N₂NbTa (space group #150), F(N) (next to 2 Nb and 3 Ta), 1 in every 18 substituted by DFT-HSE06 → DOS near E_F (about ±0.4 eV) 0.190 states/eV per atom
S₂Se₈Sn₄Ti (space group #156), neutral S(Se) (site 4 of 8), relative to the pure elements, supercell of 45 atoms by PET-MAD-S 1.6+D3(BJ) (machine-learned potential) → E_f -0.30 eV
(112̄0) In₅N₄P surface (space group #160), thickness t = 5.4 Å by DFT (LDA) → valence band maximum below the vacuum level 5.21 eV
CaIn₇Pt₂ (space group #69), Pb(In) (12-fold site), 1 in every 21 substituted by DFT-r2SCAN → substitutional energy 0.22 eV
Ti6O (space group C2/m) by BLYP → DOS near E_F (about ±0.4 eV) 0.948 states/eV per atom
(100) AlV₅ surface (space group #65), thickness t = 8.6 Å by rev-vdW-DF2 → DOS near E_F (about ±0.2 eV) 1.261 states/eV per atom
GaGeSbSe (space group #156) by DFT (LDA) (remark: doubtful: it relaxed to a cell whose proportions differ from the given one's by over 8%) → B_0 34 GPa
BaLa₂O₄ (space group #63), P(O) (next to 2 Ba and 2 La), 6.25% P doping by DFT-PBEsol → M_tot per cell 1 μB, maximum local spin moment 0.505 μB
(010) InMg₂Rh₃ surface (space group #65), thickness t = 13.2 Å by r2SCAN+D3(BJ) → DOS near E_F (about ±0.2 eV) 0.484 states/eV per atom
(110) Au₄MgTi surface (space group #123), thickness t = 9.6 Å by optB86b-vdW → electron work function 4.64 eV
dihafnium sulfide (space group #194) by DFT-PBEsol → DOS near E_F (about ±0.4 eV) 0.463 states/eV per atom
Pd₂Y₃ (space group #148), Sc(Y) (10-fold site), 1 in every 18 substituted by optB88-vdW → DOS near E_F (about ±0.4 eV) 1.024 states/eV per atom
Cd₃Mg₂Se₆Zn (space group #8), neutral V(Mg) (site 1 of 2), relative to the pure elements, supercell of 36 atoms by DFT-HSE06 (remark: doubtful: it includes the strain energy of another functional's geometry) → E_f 5.77 eV
Ba2ZnAl2 (space group Immm) by DFT-HSE06 → theoretical E_gap 0.00 eV
(001) GaGeMn surface (space group #139), thickness t = 17.2 Å by DFT-HSE06 → net magnetic moment μ 1.11 μB/atom
CdCu₂S₃SeSi (space group #8) by DFT-PBEsol → formation energy -0.51 eV per atom